Within G₀W₀@r²SCAN, with spin-orbit coupling where it matters, at 300 K, KMgBi [P4/nmm, tetragonal] (start: r²SCAN, carriers: electrons) is found to have a G0W0 electron density-of-states effective mass of 0.08 m0.